{"compound": "NiPt12In3", "space_group": "P4/mmm", "method": "DFT-r2SCAN", "5p-projected electron count per In site in the occupied bands": 2.1, "normalized first moment of the occupied In 5p projected density of states about EF [eV]": -4.78}
{"compound": "Ca2SnO4", "space_group": "Pbam", "method": "r2SCAN+SOC", "spin splitting ΔEVB [meV]": 0.00, "valence-band linear Rashba/Dresselhaus spin-splitting coefficient [eV Å]": 0.00, "conduction-band spin splitting [meV]": 0.00, "conduction-band spin-splitting coefficient α [eV Å]": 0.00}